Task: estimate the r2SCAN+rVV10 result for Rb2Ce2PaSe6 (space group C2/m).
Answer: magnetization 0.030 T